Calculated properties

vdW-DF3-opt2 run on orthorhombic TaTi3SiC2 in Cmcm finished: atomic volume = 12.8 Å^3/atom